With DFT (PBE), we obtain for the (001) face of Pt₂Nb in Immm, No. 71 (16.9 Å film) a work function of 5.22 eV.

Calculations on a neutral Se-on-W antisite (next to 6 S) in WMoS2Se2 in P3m1 (36-atom cell, from the pure elements) with PBE+D3(BJ) yield a formation energy of 5.53 eV.

Calculations on a freestanding sheet of BiSbSeTe₂ in C2/m, No. 12 (1 layer) with rev-vdW-DF2 yield an electron affinity of 4.64 eV.

Calculations on the (100) surface of YPt2Si2 in P4/nmm (6.3 Å film) with rev-vdW-DF2 (remark: doubtful: it includes the strain energy of another functional's geometry) yield a surface energy of 1.63 J/m².